Calculations on Mn on Mg's site in MgO (Fm-3m) (net spin 4 μB at charge +1 and 5 μB at charge 0) with DFT (r2SCAN) yield a ΔQ (+1/0) of 1.57 amu^½ Å and a largest atom displacement on changing charge state, +1/0 of 0.17 Å. With LAK on r2SCAN geometries, we obtain for a Ga atom (bonded to 4 O; 3.49 Å from the defect) at interstitial H (charge -1; as H on metal; nearest metals Ga at 1.5 Å, Ga at 2.7 Å, Ga at 2.8 Å, Ga at 3.2 Å and Zn at 3.3 Å) in reduced-density amorphous InGaZnO4 (ρ = 5.53 g cm⁻³) (remark: such values missed their lab check; a learned potential made the glass; usually not the lowest form at this charge; includes a lasting rearrangement of the glass) a ⁷¹Ga quadrupolar coupling constant C_Q of 20.2 MHz. Calculations on Rh on the Ge site in α-quartz GeO2 with r2SCAN with HSE06 band edges (remark: such peaks were too low in GaN) yield a peak photon energy emitted if electron capture by the +1 charge state is radiative of 1.86 eV. With ωB97M-V/C-PCM//B3LYP-D4, we obtain for aqueous germanium–germanium bond oxidation in the Ge(OH)2F–GeH3 cluster model of Ge with HO2⁻ as the oxidant (3 more waters included explicitly, 1 mol dm⁻³ etchant, oxidation proceeds stepwise) (remark: this method missed its lab check; probably too high, as this functional overestimates saddles with a long O-O bond; ωB97M-V's barriers for Ge and SiGe are far above those from measured etch rates) a Gibbs free energy barrier at 25 °C (largest rise from the reactants or any preceding minimum) of 83.1 kJ mol⁻¹ and a base-10 logarithm of the per-bond Eyring rate in s⁻¹ at 25 °C and an etchant concentration of 1 mol L⁻¹ of -1.8.